| crystal | symmetry | case | method | mean surface energy [J/m²] | mean tensile surface stress averaged over directions [N/m] |
|---|---|---|---|---|---|
| LaMgPd2Ge2 | P-3m1 | (10-10) surface, ending in LaMg over PdGe and, on the other side, ending in PdGe over PdGe | r2SCAN | 1.33 | 0.4 |
| Co6Si2B | P-62m | (11-20) surface, top layer Co, then 2 Co and, on the other side, top layer 2 Co, then Si2B | r2SCAN | 2.33 | 2.2 |